We ran BLYP on SrMgAg₂In₂ [#164] and found that its DOS within ~0.2 eV of EF is 0.428 states/eV per atom.

When CuLi₂InF₆ [#146] is calculated with DFT-PBEsol, the DOS within ~0.2 eV of EF is 0.847 states/eV per atom.

When Pb5GeSn4 [R3m] is calculated with mTASK, the DOS within ~0.2 eV of EF is 0.151 states/eV per atom.

When Sc₄RuCo [#123] is calculated with PBEsol+SOC, the DOS within ~0.2 eV of EF is 0.710 states/eV per atom, the maximum spin magnetic moment on a single atom is 0.682 Bohr magnetons and the maximum absolute site-resolved orbital moment m_orb is 0.034 Bohr magnetons.

When PbMn₂S₆ [#162] is calculated with r2SCAN-L (remark: not the ground state), the DOS within ~0.2 eV of EF is 0.456 states/eV per atom, the spin polarisation near the Fermi level is 56.05 % and the maximum spin magnetic moment on a single atom is 2.763 Bohr magnetons.

We ran LDA (VWN) on V3Co [Pm-3n] (+3% uniaxial strain along [110]) (remark: doubtful: the average over energy may be far from the value at the Fermi level itself, and can even change the other way) and found that its DOS within ~0.2 eV of EF is 0.842 states/eV per atom.

We ran DFT-PBEsol on Co3Si [Fm-3m] (on the lattice of Ru3Si) and found that its DOS within ~0.2 eV of EF is 1.326 states/eV per atom, its ⟨vF⟩ is 2.088 10⁵ m/s, its spin polarisation near the Fermi level is -67.43 % and its maximum spin magnetic moment on a single atom is 1.771 Bohr magnetons.

We ran DFT (LDA) on InAl₃Se₂Te₄ [#44] and found that its DOS within ~0.2 eV of EF is 0.456 states/eV per atom.

We ran DFT (LDA) on IrRu5 [Cmmm] (-3% biaxial strain in the (001) plane) and found that its DOS within ~0.2 eV of EF is 0.965 states/eV per atom.

We ran DFT (LDA) on Hg2SnBi5 [Cm] (remark: doubtful: it relaxed to a cell whose proportions differ from the given one's by over 8%) and found that its DOS within ~0.2 eV of EF is 0.450 states/eV per atom.

When cubic ZrC is calculated with DFT-r2SCAN, the DOS within ~0.2 eV of EF is 0.133 states/eV per atom.

When BaNdV₂O₅ [#123] is calculated with DFT-PBEsol (remark: doubtful), the DOS within ~0.2 eV of EF is 1.123 states/eV per atom and the spin polarisation near the Fermi level is 56.38 %.

We ran DFT-r2SCAN on Ga₂GeO [#122] (remark: doubtful: the average over energy may be far from the value at the Fermi level itself, and can even change the other way) and found that its DOS within ~0.2 eV of EF is 0.069 states/eV per atom.

When PtNbMoS₆ [#156] is calculated with rev-vdW-DF2, the DOS within ~0.2 eV of EF is 0.369 states/eV per atom.

We ran DFT-PBEsol on La₂Pd₃Au₄ [#69] (-2% biaxial strain parallel to (100)) and found that its DOS within ~0.2 eV of EF is 0.394 states/eV per atom, its strain energy is 12.78 meV atom⁻¹ and its ⟨σ∥⟩ (tension positive) is -5.443 GPa.

We ran DFT-PBEsol on V₃GeN [#63] and found that its DOS within ~0.2 eV of EF is 0.765 states/eV per atom.

We ran DFT-HSE06 on Ti₂MnNi₂CoAl₂ [#115] (cell parameters taken from Ti₂MnRh₂CoAl₂) and found that its DOS within ~0.2 eV of EF is 0.371 states/eV per atom.

We ran HSEsol on CsKAl₂Pb₂ [#99] (cell parameters taken from CsKIn₂Pb₂) and found that its DOS within ~0.2 eV of EF is 0.267 states/eV per atom.

When CaIrPd [#74] is calculated with DFT-PBEsol, the DOS within ~0.2 eV of EF is 0.574 states/eV per atom.

We ran DFT-r2SCAN on In₂AlPSb₂ [#22] and found that its DOS within ~0.2 eV of EF is 0.387 states/eV per atom.

When HfFe₄Pt [#216] (up-up-down-down magnetic structure) is calculated with DFT-PBEsol, the DOS within ~0.2 eV of EF is 1.708 states/eV per atom, the maximum spin magnetic moment on a single atom is 1.536 Bohr magnetons and the energy relative to the FM-initialized state is 189.1 meV per Fe atom.

When CaVCrB6 [Imm2] is calculated with DFT-r2SCAN, the DOS within ~0.2 eV of EF is 0.374 states/eV per atom.

When ZrPo [P63/mmc] (+1% uniaxial strain along [1-100]) is calculated with PBEsol+SOC, the DOS within ~0.2 eV of EF is 0.332 states/eV per atom, the strain energy is 0.636 meV atom⁻¹ and the uniaxial tensile stress (negative in compression) is 0.829 GPa.

When VZnCd₂In₃ [#12] is calculated with DFT-r2SCAN, the DOS within ~0.2 eV of EF is 0.354 states/eV per atom.